Within r2SCAN on HSE06 geometries, a complex of a substitutional P impurity at the Si site and a substitutional C impurity at the N site in sinoite (Si₂N₂O) (charge -1, spin 1/2, about C1 symmetry, nucleus: Si with 1 O at 1.63 Å and 3 N at 1.73 to 1.75 Å, 2.99 Å from the atom with the most spin) (remark: this charge is never the stable one) is found to have a net spin on the atom (in its Voronoi cell) of 0.005 electrons.
A complex of H at an interstitial site and antisite As on the B sublattice in zinc-blende BAs (charge +1, atom: B with 4 As at 2.06 to 2.08 Å, 3.4 Å from the defect) was studied in r2SCAN ΔSCF (remark: such values missed their lab check, which had only other elements; one k-point can split like atoms by about 0.3 eV), where its core-level B 1s binding-energy shift (relative to the perfect crystal) equals 0.48 eV, its initial-state part of the B 1s shift (relative to the perfect crystal) equals 0.49 eV and its final-state (screening) part of the B 1s shift (relative to the perfect crystal) equals -0.01 eV.
A complex of a substitutional Hf impurity at the Zr site and a substitutional Al impurity at the Zr site in baddeleyite (ZrO₂) (charge 0, spin 1/2, about C1 symmetry, nucleus: Zr with 7 O at 2.05 to 2.32 Å, 2.32 Å from the atom with the most spin) was studied in r2SCAN on HSE06 geometries (remark: a lower, rearranged state exists; the isotropic part lacks core polarization; in a test radical the isotropic part was over 25% off the all-electron value), where its axial ⁹¹Zr hyperfine coupling b (A∥ = a + 2b) equals 0.59 MHz.
Within r²SCAN, a complex of the O self-interstitial and a substitutional Hf impurity at the La site in hexagonal La₂O₃ [P-3m1] (charge -1, atom: O with 1 Hf at 1.95 Å, 1 O at 2.42 Å and 3 La at 2.52 to 2.53 Å, part of the defect) is found to have a Bader charge of O (ground state) of -1.31 e.
An ordered monolayer of the carboxylic acid C3H6O2 (R-COOH → RCOO* + ½ H2, R = ethyl) on bare Ni(111) (4.81 molecules per nm², 1 per cell) was studied in BEEF-vdW on rev-vdW-DF2 geometries (remark: not checked against measurements), where its reaction energy per molecule (from the uncoated surface and the gas, negative if favourable) equals -0.71 eV and its work function of the uncoated surface equals 5.28 eV.
CO-precovered Ir(111) (7.8 CO per nm²) with adsorbed OH (A = 1.03 nm²) was studied in r2SCAN+rVV10//rev-vdW-DF2 (remark: the same calculation in rev-vdW-DF2 missed its lab check on clean surfaces), where its formation energy (against H2O(g) and H2(g)) equals 0.34 eV and its change in adsorption energy from the clean surface (positive if weaker) equals 0.24 eV.
Within DD-r2SCAN + one-dimensional multiphonon theory with HSE06 coupling, a substitutional Cd impurity at the Sn site in rutile SnO₂ (total magnetic moment 3 μB for q = +1 and 2 μB for q = 0, metastable configuration at q = 0) (remark: such values missed their lab check badly, and real capture can be far faster) is found to have a direct multiphonon capture cross-section at 300 K (hole capture at charge 0) of 6.3e-17 cm².
Within HSE06 on r2SCAN geometries, an O atom (bonded to 1 Ga and 3 Zn; 2.91 Å from the defect) at interstitial H (charge -1; as H on metal; nearest metals Zn at 1.6 Å, Zn at 1.7 Å, Zn at 2.9 Å, Zn at 3.1 Å and Zn at 3.2 Å) in amorphous In-Ga-Zn oxide (In:Ga:Zn = 1:3:6) (remark: such values missed their lab check; a learned potential made the glass; usually not the lowest form at this charge; includes a lasting rearrangement of the glass) is found to have a quadrupole coupling C_Q of ¹⁷O of 1.93 MHz.
The etch step (*Ge)(*GeH)2Ge• + CH3Cl(g) → (*Ge)(*GeH)2GeCl + CH3(g) (the dangling bond taking Cl from CH3Cl) on H-terminated Ge(110) (one H per surface Ge atom) (in-plane cell area of 1.36 nm²) was studied in r2SCAN+rVV10, where its length of the new Ge-Cl bond in the product equals 2.21 Å.
N on O's site next to Zr on Hf's site in monoclinic HfO2 [P21/c] (charge 0, spin 1/2, on the O site with 3 Hf at a mean 2.08 Å, about C1 symmetry, nucleus: Zr with 6 O at 2.04 to 2.25 Å and 1 N at 2.19 Å, part of the defect, 2.19 Å from the atom with the most spin) was studied in HSE (remark: this charge is never the stable one), where its quadrupole coupling eQVzz/h of ⁹¹Zr equals -30.1 MHz, its field-gradient asymmetry η equals 0.64, its net spin on the atom (in its Voronoi cell) equals -0.007 electrons, its net s spin on the atom (in its PAW sphere) equals -0.003 electrons, its net d spin on the atom (in its PAW sphere) equals -0.008 electrons and its net f spin on the atom (in its PAW sphere) equals 0.001 electrons.
Within HSE, a complex of a Si vacancy defect and a substitutional C impurity at the Si site in α-quartz SiO₂ [P3₂21] (global-minimum configuration found for each charge state) (remark: depends on the cell's size; not checked against measurements) is found to have a change in formation energy at a hydrostatic volume change of -1.5% (charge 0) of -129 meV, a change in formation energy at a hydrostatic volume change of +1.5% (charge 0) of 141 meV, a change in formation energy at -2% biaxial strain in the (001) plane (charge 0) of -52 meV, a change in formation energy at -1% strain under uniaxial stress along [100] in the most favourable orientation (charge 0) of -149 meV and a change in formation energy at +1% strain under uniaxial stress along [100] in the most favourable orientation (charge 0) of -75 meV.
A Ga atom (bonded to 4 O; 3.84 Å from the defect) at interstitial H (charge -1; as H on metal; nearest metals Zn at 1.6 Å, In at 1.9 Å, Zn at 2.5 Å, Ga at 3.5 Å and Ga at 3.5 Å) in a-InGaZnO₄ was studied in r²SCAN (remark: such values missed their lab check; a learned potential made the glass; usually not the lowest form at this charge), where its quadrupole coupling C_Q of ⁷¹Ga equals -18.6 MHz and its field-gradient asymmetry η equals 0.79.
Within rev-vdW-DF2, the N adatom on the mixed Co/Si-terminated CoSi(100) surface (adsorbate density 5.1 N nm⁻² (4/cell), lowest-energy position of the weakest-bound atom, remaining adsorbates on the surface) (remark: metastable, as a structure with two adatoms bonded lies lower) is found to have a vibrational frequency of N in the fixed host (lowest of three modes) of 284 cm⁻¹, a vibrational frequency of N in the fixed host (middle of three modes) of 468 cm⁻¹ and a vibrational frequency of N in the fixed host (highest of three modes) of 684 cm⁻¹.
gaseous Si(OH)2 (name: dihydroxosilicon) was studied in G0W0@ωB97X-D3(BJ)//ωB97X-D3(BJ) (remark: not checked against measurements), where its binding energy of occupied level 8 (counted from the highest, with levels of like energy grouped) equals 31.7 eV.
Within r²SCAN, a Ga atom (neighbours O at 1.83, 1.89 and 1.90 Å; H at 1.53 Å; nearest metal Ga at 2.88 Å; 1.53 Å from the defect) at interstitial H (charge -1; as H on metal; nearest metals Ga at 1.5 Å, In at 2.5 Å, Ga at 2.6 Å, Ga at 3.1 Å and In at 3.4 Å) in a-In-Ga-O (cation ratio In:Ga = 2:1) (remark: such values missed their lab check; a learned potential made the glass; usually not the lowest form at this charge; includes a lasting rearrangement of the glass) is found to have a quadrupole coupling C_Q of ⁷¹Ga of -29.1 MHz and a field-gradient asymmetry η of 0.27.
Within PBE0-D3(BJ)/SMD//B3LYP-D4, the aqueous cleavage of the In-O bond of In(OH)2(H2O)-OZn(OH)(H2O)2 (a cluster model of an oxide of In, Ga, Zn or Sn, such as IGZO or ITO) by water (hydrolysis in pure water, 3 additional explicit water molecules) (remark: this method missed its lab check; includes the metal's uptake of water; the metal may hold too few waters; forms with a further bridge, which can be much lower, were left out) is found to have a Gibbs energy of the transition state relative to the separated reactants (In-O breaks, 25 °C) of 27.6 kJ/mol and a Gibbs energy of the product complex relative to the separated reactants (25 °C) of 4.0 kJ/mol.